Compound, Space group, Theory, Colour CIELAB (L*), Colour CIELAB (a*), Colour CIELAB (b*), Colour CIELAB (C*)
LaPd₄Ag, F4̄3m, r²SCAN, 78, -4, -4, 5